DFT results

single Sn adatom at a densely packed step edge of Ta(110)
functional: transition-state theory on r2SCAN+rVV10 with PBEsol's prefactor
remark: this method missed its lab check on barriers; the program warned about an electronic state; the slab's magnetism may be an artefact; the prefactor is assumed, and may be tenfold off
per-path rate constant for interlayer exchange down the step at 25 °C: 120 s⁻¹
per-path rate constant for interlayer exchange down the step at 100 °C: 13000 s⁻¹
per-path rate constant for interlayer exchange down the step at 250 °C: 2.5e+06 s⁻¹
per-path rate constant for interlayer exchange down the step at 400 °C: 4.8e+07 s⁻¹